DFT results

We ran SCAN+rVV10 on a neutral Ca vacancy (site 1 of 2) in Ca8AuBi5 in I-4 (28-atom cell, from the pure elements) (remark: doubtful: it includes the strain energy of another functional's geometry) and found that its defect formation energy is 2.79 eV.
We ran DFT-PBEsol on a lutetium atom occupying an yttrium lattice site (Lu_{Y}) in Y2CoS2Te2O14 in P-1 (on 1 of 4 sublattice sites) and found that its net spin moment of the cell is 6 μB and its largest spin moment on one atom is 2.514 μB.
When a phosphorus atom occupying a bismuth lattice site (P_{Bi}) in Hf6VBi2 in P31m (on 1 of 6 sublattice sites) is calculated with DFT-HSE06, the density of states within about 0.4 eV of the Fermi level is 0.549 states/eV per atom.
We ran DFT-PBEsol on VRu2Si in P42/mmc and found that its density of states within about 0.4 eV of the Fermi level is 0.792 states/eV per atom, its spin polarisation near the Fermi level is 14.36 % and its largest spin moment on one atom is 0.450 μB.
When a chlorine atom occupying a sulfur lattice site (Cl_{S}) in Cs2PdS2 in Immm (on 1 of 14 sublattice sites) is calculated with DFT-r2SCAN, the substitution energy is -0.15 eV.
When a neutral germanium-on-palladium antisite defect (Ge_{Pd}) in Sr2Pd3Ge in R-3m (supercell size: 24 atoms) is calculated with DFT-r2SCAN, the density of states within about 0.4 eV of the Fermi level is 0.412 states/eV per atom.
When an antimony atom occupying a tellurium lattice site (Sb_{Te}) (site 3 of 6) in Cd4Zn3SeTe6 in R3m (on 1 of 18 sublattice sites) is calculated with DFT-r2SCAN, the substitution energy is 1.68 eV.
When Ga2NAs in R3m is calculated with DFT-r2SCAN, the lattice constant a is 3.595 Å and the lattice constant c is 17.99 Å.
When Ag substituting for Ni (6-fold site) in La3Ni7Cu2 in C2/m (1 in 21) is calculated with r²SCAN+rVV10, the density of states within about 0.4 eV of the Fermi level is 0.638 states/eV per atom.
When Y3Sc2InN6 in C2/m is calculated with DFT-r2SCAN (remark: doubtful), the mean electron mass is 0.35 m_e.
We ran DFT (LDA) on a neutral Ni interstitial in NiCdF6 in R-3 (32-atom cell, from the pure elements) and found that its defect formation energy is -1.24 eV.
We ran DFT-PBEsol on a neutral oxygen vacancy (V_{O}) (site 1 of 4) in ordered Sn0.25Ge0.25Si0.5O2 in P2 (pure-element reservoirs, 24-atom supercell) and found that its defect formation energy is 4.54 eV.
When a neutral P-on-Cu antisite (7-fold site) in La2Cu6P3 in P31m (33-atom cell) is calculated with DFT-r2SCAN, the mean outward shift of the defect site's first shell of neighbours is 0.085 Å and the largest shift of a host atom is 0.289 Å.
When the (110) face of Zr2TiCu in P4/mmm (4.3 Å thick layer) is calculated with DFT-HSE06, the theoretical band gap is 0.00 eV.
When SnPtTa4S12 in P-1 is calculated with HSE06+D3(BJ) (remark: doubtful: it includes the strain energy of another functional's geometry), the energy of formation is -0.98 eV/atom.
When Hf substituting for Ti (site 2 of 2) in Ti3CrPt12 in P4/mmm (1 in 6) is calculated with rMS-RPBEl, the density of states within about 0.4 eV of the Fermi level is 0.568 states/eV per atom, the spin polarisation near the Fermi level is 33.83 %, the net spin moment of the cell is 6.906 μB and the largest spin moment on one atom is 3.327 μB.